DFT results

IrRh3P8 [P1]; WC (remark: doubtful: it includes the strain energy of another functional's geometry); energy of mixing from RhP2 and IrP2 in the P21/c structure -0.580 meV/atom